1. SnZnAg4 (P4/mmm): r²SCAN Im ε_inter at ħω = 3 eV 4.4, Im ε_inter at ħω = 5 eV 4.5
2. Au4Ge (Cmmm): r²SCAN Im ε_inter at ħω = 0.5 eV 34, Im ε_inter at ħω = 0.75 eV 28, Im ε_inter at ħω = 1 eV 25, Im ε_inter at ħω = 1.25 eV 22, Im ε_inter at ħω = 1.5 eV 13, Im ε_inter at ħω = 2 eV 9.7
3. Al2Ag2La (P4/nmm): r²SCAN Im ε_inter at ħω = 3 eV 6.4, Im ε_inter at ħω = 5 eV 8.4
4. Ag2Ca (Imma): r²SCAN Im ε_inter at ħω = 3 eV 3.1, Im ε_inter at ħω = 5 eV 3.9
5. La2Ir3Al5 (Ibam): r²SCAN Im ε_inter at ħω = 0.5 eV 54, Im ε_inter at ħω = 0.75 eV 38, Im ε_inter at ħω = 1 eV 31, Im ε_inter at ħω = 1.25 eV 25, Im ε_inter at ħω = 1.5 eV 21, Im ε_inter at ħω = 2 eV 16
6. Ba3RhBi (Pm-3m): r²SCAN+rVV10 Im ε_inter at ħω = 0.5 eV 12, Im ε_inter at ħω = 0.75 eV 12, Im ε_inter at ħω = 1 eV 12, Im ε_inter at ħω = 1.25 eV 14, Im ε_inter at ħω = 1.5 eV 19, Im ε_inter at ħω = 2 eV 13
7. In5Y3 (Cmcm): r²SCAN Im ε_inter at ħω = 0.5 eV 71, Im ε_inter at ħω = 0.75 eV 46, Im ε_inter at ħω = 1 eV 39, Im ε_inter at ħω = 1.25 eV 28, Im ε_inter at ħω = 1.5 eV 21, Im ε_inter at ħω = 2 eV 19
8. chalcopyrite CuTlSe2: r²SCAN Im ε_inter at ħω = 3 eV 3.5, Im ε_inter at ħω = 5 eV 6.3
9. Ca8NiAu2 (C2/m): r²SCAN Im ε_inter at ħω = 0.5 eV 69, Im ε_inter at ħω = 0.75 eV 43, Im ε_inter at ħω = 1 eV 27, Im ε_inter at ħω = 1.25 eV 19, Im ε_inter at ħω = 1.5 eV 15, Im ε_inter at ħω = 2 eV 8.0
10. Ga3Ca2Si (Cm): r²SCAN Im ε_inter at ħω = 0.5 eV 45, Im ε_inter at ħω = 0.75 eV 35, Im ε_inter at ħω = 1 eV 23, Im ε_inter at ħω = 1.25 eV 24, Im ε_inter at ħω = 1.5 eV 25, Im ε_inter at ħω = 2 eV 18
11. AlMn3Ti4 (P4/mmm): r²SCAN Im ε_inter at ħω = 0.5 eV 35, Im ε_inter at ħω = 0.75 eV 29, Im ε_inter at ħω = 1 eV 33, Im ε_inter at ħω = 1.25 eV 33, Im ε_inter at ħω = 1.5 eV 31, Im ε_inter at ħω = 2 eV 26
12. TaScB4 (P6/mmm): r²SCAN Im ε_inter at ħω = 3 eV 15, Im ε_inter at ħω = 5 eV 8.6
13. L12 Mn3Ir (Pm-3m): r²SCAN Im ε_inter at ħω = 3 eV 17, Im ε_inter at ħω = 5 eV 9.5
14. ScY2Se3 (Immm): r²SCAN Im ε_inter at ħω = 0.5 eV 13, Im ε_inter at ħω = 0.75 eV 4.6, Im ε_inter at ħω = 1 eV 2.9, Im ε_inter at ħω = 1.25 eV 2.4, Im ε_inter at ħω = 1.5 eV 2.4, Im ε_inter at ħω = 2 eV 2.6
15. Ti6O2N (Pnnm): r²SCAN Im ε_inter at ħω = 3 eV 15, Im ε_inter at ħω = 5 eV 6.8
16. Sm-type holmium: r²SCAN Im ε_inter at ħω = 3 eV 12, Im ε_inter at ħω = 5 eV 3.7